First-principles data

1. NbV3W (C2/m): r²SCAN shear modulus 38.0 GPa, Young's modulus 106 GPa, Poisson ratio 0.39, density 9.63 g/cm³, hydrostatic bulk modulus 168 GPa, universal anisotropy index 1.6